First-principles data

| Crystal | System | Theory | Remark | Activation barrier from the separately adsorbed reactants [eV] |
|---|---|---|---|---|
| reaction N$_{2}$H$_{4}$* + Cl* → NH$_{2}$NH* + HCl* on the Rh(211) surface | - | rev-vdW-DF2 | this method missed its lab check; freeing the products takes more than this barrier; a reactant or product has no intact minimum | 1.68 |
| the reaction cyclo[C(CH2CH2)CH(O)CHCHCHCH]* + O* → cyclo[C(CH2CH)CH(O)CHCHCHCH]* + OH* on Ru(10-11) | - | rev-vdW-DF2 | this method missed its lab check | 1.26 |
| step NH$_{3}$* + Cl* → NH$_{2}$* + HCl* on the Ru/Si-terminated (110) facet of RuSi in the CsCl structure | - | RPBE//rev-vdW-DF2 | - | 1.36 |
| the reaction CH3NCH2O* + O* → CH3NCHO* + OH* on Cu(111) | - | r²SCAN+rVV10//rev-vdW-DF2 | the same calculation in rev-vdW-DF2 missed its lab check | 0.91 |
| MoF$_{5}$* + SiCl$_{3}$* → MoF$_{4}$* + SiCl$_{3}$F* step on the (112) surface of tetragonal MoSi$_{2}$ with Si termination | - | optB88-vdW//rev-vdW-DF2 | the same calculation in rev-vdW-DF2 missed its lab check; a lower path, on which other bonds change too, may exist; further bonds break past the saddle | 0.98 |
| reaction CH$_{3}$OH* + I* → CH$_{3}$O* + HI* on the Mo(110) surface | - | r²SCAN+rVV10//rev-vdW-DF2 | the same calculation in rev-vdW-DF2 missed its lab check | 1.37 |
| the reaction AlCl* + H* → Al* + HCl* on Al-terminated θ-CuAl2(001) | - | r²SCAN+rVV10//rev-vdW-DF2 | the same calculation in rev-vdW-DF2 missed its lab check; only an estimate, as no saddle converged; the top lies below the separated reactants or products | 1.21 |
| surface reaction between WOF$_{4}$* and AlH$_{2}$* giving WOF$_{3}$* and AlH$_{2}$F* on tungsten (110) | - | rev-vdW-DF2 | this method missed its lab check | 0.26 |
| Langmuir–Hinshelwood step HCl* + O* → OH* + Cl* on Al/Sc-terminated Al$_{3}$Sc(111) | - | rev-vdW-DF2 | this method missed its lab check | 0.13 |
| reaction of adsorbed AlCl with adsorbed H to give adsorbed Al and adsorbed HCl on the Al/Ni-terminated (110) surface of NiAl | - | optB88-vdW//rev-vdW-DF2 | the same calculation in rev-vdW-DF2 missed its lab check | 2.21 |
| reaction Ir(Cp)* + H* → Ir* + CpH* on Si-terminated IrSi(011) (axes b < a < c) | - | r²SCAN+rVV10//rev-vdW-DF2 | the same calculation in rev-vdW-DF2 missed its lab check; only an estimate, as no saddle converged | 2.76 |
| reaction TiCl4* + Si* → TiCl3* + SiCl* on Si-terminated C54-TiSi2(111) precovered with 8.8 Si per nm² | in-plane cell area 1.36 nm² | optB88-vdW//rev-vdW-DF2 | the same calculation in rev-vdW-DF2 missed its lab check on clean surfaces' barriers; the barrier may be too low, as DFT didn't follow the whole path; DFT didn't follow the whole path | 0.20 |